Computed values

r2SCAN meta-GGA gives trigonal HfCo2P2 (space group P-3m1) an E_form of -0.87 eV/atom.
r²SCAN+SOC predicts that hexagonal Na3Ba3PBi2 (space group P-62m) (remark: doubtful: it includes the strain energy of another functional's geometry) has an E_form of -0.93 eV/atom.
HSE06 hybrid DFT predicts that S replacing O in hexagonal AgAlO2 (space group P63/mmc) (1 in 16) has a calculated largest energy gap near the Fermi level of 2.752 eV and a calculated energy of the lowest unoccupied state relative to the highest occupied state of 2.752 eV. In experiments on undoped AgAlO2 (β, cristobalite type), the band gap is 2.83 eV.
HSE12s predicts that Pt replacing Ni (site 2 of 5) in trigonal Co3Ni5Cu2 (space group P3m1) (20% Pt) (remark: doubtful: the cell isn't fully relaxed) has a near-Fermi-level density of states (DOS, window half-width ≈ 0.4 eV) of 0.301 states/eV per atom, a DOS spin polarization near E_F of -22.54 %, a net spin magnetization integrated over the cell of 10.59 μB and a maximum spin magnetic moment on a single atom of 2.289 μB.
HISS gives the (110) surface of Ta2NbMo3 (space group P4/mmm) (6.8 Å film) (remark: doubtful: it includes the strain energy of another functional's geometry) a γ_surf of 3.23 J/m2.
HSE06 hybrid DFT predicts that the (311) face of α-CaF2 (4.9 Å film) has a γ_surf of 1.02 J/m2. As measured, CaF2 (fluorite, Fm-3m) has a surface energy of 0.45 J/m² (controlled cleavage).
GGA-PBEsol predicts that the (110) face of orthorhombic YLuS3 (space group Cmcm) (10.7 Å film) has a γ_surf of 1.07 J/m2.
r2SCAN meta-GGA gives Cl replacing O (site 2 of 4) in orthorhombic SrCaRu2O6 (space group Amm2) (1 in 18) an a-axis length of 7.552 Å, a cell length b of 3.186 Å, a cell parameter along the c axis of 10.03 Å, a mean dopant–neighbour distance over the 2 closest atoms of 2.251 Å and a change in average atomic volume of 4.473 %.
r2SCAN meta-GGA gives Ge substituting for V in alpha-V2O5 (space group Pmmn) (1 in 8) a substitution energy E_sub of 5.12 eV.
HSE06 hybrid DFT gives Tl replacing Hg in hexagonal Rb6HgS4 (space group P63mc) (1 in 4) a calculated largest energy gap near the Fermi level of 1.487 eV, a calculated energy of the lowest unoccupied state relative to the highest occupied state of 0.496 eV, a net spin magnetization integrated over the cell of 1 μB and a maximum spin magnetic moment on a single atom of 0.185 μB.
r2SCAN meta-GGA predicts that Se replacing P (site 1 of 3) in monoclinic In3Ga2P5 (space group C2) (1 in 15) has a substitution energy E_sub of 0.72 eV.
HSE06 hybrid DFT predicts that Pb replacing Ga (site 4 of 6) in a sheet of Ga3SeS2 (1 in 18) (remark: doubtful: it includes the strain energy of another functional's geometry) has a substitution energy E_sub of 2.44 eV.
BEEF-vdW gives a neutral S-on-Mo antisite (next to 2 Se and 4 Te) in monoclinic Mo4SSe4Te3 (space group Cm) (24-atom cell, from the pure elements) (remark: doubtful: it includes the strain energy of another functional's geometry) an energy of formation of 3.59 eV.
r2SCAN meta-GGA gives a neutral N monovacancy (next to 1 Al and 3 Ga) in trigonal Ga5AlN4P2 (space group P3) (36-atom cell, from the pure elements) an energy of formation of 3.33 eV.
r2SCAN meta-GGA gives Br replacing Se in monoclinic CdInGaSe2Te2 (space group C2) (1 in 10) an a-axis length of 8.694 Å, a cell length b of 11.47 Å, a cell parameter along the c axis of 6.246 Å, a mean dopant–neighbour distance over the 3 closest atoms of 2.788 Å and a change in average atomic volume of 1.872 %.
r²SCAN+SOC gives the (010) face of monoclinic Cs2Al2P2S (space group C2/m) (7.9 Å film) a γ_surf of 0.45 J/m2.